DFT results

orthorhombic Cu3SnF8 (No. 21)
functional: r2SCAN+U
average partial charge on copper by Bader partitioning: 1.03 e
average partial charge on tin by Bader partitioning: 2.81 e
average partial charge on fluorine by Bader partitioning: -0.74 e

cubic CaSnB12 (No. 225)
functional: DFT-r2SCAN
average partial charge on calcium by Bader partitioning: 1.58 e
average partial charge on tin by Bader partitioning: 1.24 e
average partial charge on boron by Bader partitioning: -0.24 e

MgCd3(SeO3)4 (P-1)
functional: DFT-r2SCAN
average partial charge on magnesium by Bader partitioning: 1.78 e
average partial charge on cadmium by Bader partitioning: 1.40 e
average partial charge on selenium by Bader partitioning: 2.05 e
average partial charge on oxygen by Bader partitioning: -1.18 e

orthorhombic NbPdPt (No. 63)
functional: DFT-r2SCAN
average partial charge on niobium by Bader partitioning: 1.36 e
average partial charge on palladium by Bader partitioning: -0.43 e
average partial charge on platinum by Bader partitioning: -0.93 e

orthorhombic Y3RhIr2InSn2 (No. 38)
functional: DFT-r2SCAN
average partial charge on yttrium by Bader partitioning: 1.70 e
average partial charge on rhodium by Bader partitioning: -1.27 e
average partial charge on iridium by Bader partitioning: -1.89 e
average partial charge on indium by Bader partitioning: 0.01 e
average partial charge on tin by Bader partitioning: -0.03 e

tetragonal AuInGa (No. 129)
functional: DFT-r2SCAN
average partial charge on gold by Bader partitioning: -1.10 e
average partial charge on indium by Bader partitioning: 0.54 e
average partial charge on gallium by Bader partitioning: 0.56 e

monoclinic Tl2PbNi2O6 (No. 12)
functional: r2SCAN+U
average partial charge on thallium by Bader partitioning: 1.07 e
average partial charge on lead by Bader partitioning: 2.01 e
average partial charge on nickel by Bader partitioning: 1.31 e
average partial charge on oxygen by Bader partitioning: -1.13 e

cubic Mg2NiRh (No. 225)
functional: DFT-r2SCAN
average partial charge on magnesium by Bader partitioning: 1.57 e
average partial charge on nickel by Bader partitioning: -1.12 e
average partial charge on rhodium by Bader partitioning: -2.02 e

monoclinic BaYb6Si7O24 (No. 11)
functional: DFT-r2SCAN
average partial charge on barium by Bader partitioning: 1.67 e
average partial charge on ytterbium by Bader partitioning: 2.23 e
average partial charge on silicon by Bader partitioning: 3.33 e
average partial charge on oxygen by Bader partitioning: -1.60 e

tetragonal CaAg2Ge2 (No. 129)
functional: DFT-r2SCAN
average partial charge on calcium by Bader partitioning: 1.44 e
average partial charge on silver by Bader partitioning: -0.42 e
average partial charge on germanium by Bader partitioning: -0.31 e

cubic ordered Ba0.5Sr0.5Ag (No. 225)
functional: DFT-r2SCAN
average partial charge on barium by Bader partitioning: 1.11 e
average partial charge on strontium by Bader partitioning: 1.29 e
average partial charge on silver by Bader partitioning: -1.20 e

monoclinic RbKPbS2 (No. 12)
functional: r2SCAN+rVV10
average partial charge on rubidium by Bader partitioning: 0.82 e
average partial charge on potassium by Bader partitioning: 0.80 e
average partial charge on lead by Bader partitioning: 0.73 e
average partial charge on sulfur by Bader partitioning: -1.18 e